GaAs in F-43m, Cr on Ga's site at the As core of the 90° Shockley partial, Burgers vector 1/6⟨112⟩, line along ⟨110⟩, glide plane (111), core structure: glide set, with the double-period reconstruction, one defect per 16.0 Å of line by r²SCAN -> distance from Cr to its nearest atom (in the bulk, charge -1) 2.46 Å, Löwdin charge of Cr (in the bulk, charge -1) 0.86 e, Hirshfeld moment of Cr (in the bulk, charge -1) 3.57 μB